Simulation summary

AlEt3 adsorbed on fluorinated β-Ga2O3(010), with 2.9 terminal F and 8.7 bridging F per nm², 0.73 intact molecules per nm² by HSE06-D3//r2SCAN+rVV10 (remark: not checked against measurements; partly dissociated, with a bond stretched by over 18%; counts from the monomer, though the vapour can be largely dimers; the surface is metastable, as it has a lower form; at best metastable, as a reacted form is lower in r2SCAN+rVV10; a bond of the surface opens) => E_ad (negative values indicate attraction to the surface) -2.95 eV
EtCpH adsorbed on Al-terminated NiAl(100), EtCpH: 1-ethylcyclopentadiene by optB88-vdW//rev-vdW-DF2 (remark: the same calculation in rev-vdW-DF2 missed its lab check) => adsorption energy, with more negative values meaning stronger binding -2.82 eV, formation energy relative to CH₄(g) and H₂(g) 4.26 eV
RuCp2 adsorbed on GaN(0001), with three Cl for every four top Ga atoms, 0.95 intact molecules per nm² by HSE06-D3//r2SCAN+rVV10 (remark: not checked against measurements; the gap nearly closes, so it's sensitive to the cell and method; the slab has an unscreened polarization field) => E_ad (negative values indicate attraction to the surface) -0.55 eV
SiH₃CH₃* on iPr-amd-precovered Si-terminated CoSi₂(111) (1.3 iPr-amd per nm²), 1.49 nm² cell, iPr-amd: N,N'-diisopropylacetamidinate by RPBE//rev-vdW-DF2 (remark: the same calculation in rev-vdW-DF2 missed its lab check on clean surfaces) => adsorption energy, with more negative values meaning stronger binding 0.17 eV
Al(N(CH₃)₂)2Cl* on D0₂₃-ZrAl₃(110) (Al-terminated) by r2SCAN+rVV10//rev-vdW-DF2 (remark: the same calculation in rev-vdW-DF2 missed its lab check) => adsorption energy, with more negative values meaning stronger binding -3.19 eV, formation energy referenced to solid Al and gas-phase CH₄, NH₃, HCl and H₂ -0.55 eV
BCl₃ on Ge(110) whose top Ge atoms each carry one H, 0.74 intact molecules per nm² by HSE06-D3//r2SCAN+rVV10 (remark: not checked against measurements) => E_ad (negative values indicate attraction to the surface) -0.37 eV
SiH3CH3 adsorbed on Ru/Si-terminated CsCl-type RuSi(110) precovered with 8.2 CH3 per nm², slab cell with a surface area of 0.97 nm² by RPBE//rev-vdW-DF2 (remark: the same calculation in rev-vdW-DF2 missed its lab check on clean surfaces; the surface itself rearranges; the layer rearranges into a higher form than its reference, and a lower one may exist) => adsorption energy, with more negative values meaning stronger binding 0.94 eV
adsorbed H₂O on Ru(0001) with preadsorbed CH₂CHCHCH₂ at 2.0 per nm², slab cell with a surface area of 1.02 nm² by optB88-vdW//rev-vdW-DF2 (remark: the same calculation in rev-vdW-DF2 missed its lab check on clean surfaces) => adsorption energy, with more negative values meaning stronger binding -0.48 eV, change in adsorbate binding energy from the clean surface (positive = weakened, negative = strengthened) 0.12 eV
HfCp(NMe2)3 adsorbed on θ-TaN(0001), with a full layer of NH in the places of the next N, 1.12 intact molecules per nm² by r2SCAN+rVV10 (remark: not checked against measurements; an idealized termination) => E_ad (negative values indicate attraction to the surface) -0.98 eV
MoO₂Cl₂ on the bare (110) surface of rutile GeO₂, 0.93 intact molecules per nm² by HSE06-D3//r2SCAN+rVV10 (remark: not checked against measurements; depends on the slab's thickness) => E_ad (negative values indicate attraction to the surface) -1.73 eV
SiH(NMe2)3 adsorbed on bare monoclinic HfO2(001), 0.95 intact molecules per nm² by HSE06-D3//r2SCAN+rVV10 (remark: not checked against measurements; the surface is metastable, as it has a lower form; at best metastable, as a reacted form is lower in r2SCAN+rVV10; a bond of the surface opens) => E_ad (negative values indicate attraction to the surface) -2.61 eV
Rh(CH2CHCH2)3 adsorbed on Rh(111) precovered with 1.9 CH2CHCH2 per nm², 1.57 nm² cell by r2SCAN+rVV10//rev-vdW-DF2 (remark: the same calculation in rev-vdW-DF2 missed its lab check on clean surfaces; the slab's lower magnetic state isn't used) => adsorption energy, with more negative values meaning stronger binding -1.96 eV